DFT results

We ran PBE+D3(BJ) on Ga4SeS3 (P3m1, No. 156) (ε_biax = +0.8% in the (0001) plane) and found that its lattice constant a is 3.678 Å, its lattice constant c is 15.51 Å, its density is 4.149 g/cm³, its mean distance to the nearest neighbour is 2.395 Å, its shortest distance from Ga to its first shell of neighbours is 2.374 Å and its longest distance from Ga to its first shell of neighbours is 2.457 Å.